Simulation summary

Task: estimate the PET-OMAD-S (machine-learned potential) result for Ag5Cu (P4/mmm) (remark: without LO-TO splitting).
Answer: highest Γ-point phonon frequency 201 cm-1

Q: What does HSE06 give for NbBaP2O8 (#12) (+2.25% strain applied along the [100] axis)?
A: The average volume per atom is 15.0 Å3/atom.

Task: estimate the PBEsol result for ZnGa2SeSTe2 (P1).
Answer: average volume per atom 25.8 Å3/atom

Task: estimate the r2SCAN result for Co4La2AsP3 (#38).
Answer: density 6.938 g/cc, mean NN distance 2.402 Å, lattice constant a 5.499 Å, lattice parameter b 5.497 Å and average distance from the P site to its 4 nearest neighbors 2.202 Å

Q: What does PBEsol give for Ga2PdLaSi (#107)?
A: The lowest optical phonon frequency at Γ (imaginary shown as negative) is 98.59 cm-1, the ab-plane electron-phonon resistivity at 300 K is 23.75 μΩ-cm, the c-axis resistivity due to electron-phonon scattering at 300 K is 23.01 μΩ-cm, the electron-phonon coupling constant λ is 0.355 and the conduction-electron mean free path at 300 K is 9.302 nm.

Task: estimate the LDA result for AlHf4C2Te (#187).
Answer: density of states N(E) averaged over approximately EF ± 0.2 eV 0.205 states/eV per atom

Q: What does rMS-RPBEl give for ZnZr6P2 (#189)?
A: The density of states N(E) averaged over approximately EF ± 0.2 eV is 0.806 states/eV per atom.

Q: What does HSE06 give for GaScN2 (#129)?
A: The average volume per atom is 10.5 Å3/atom.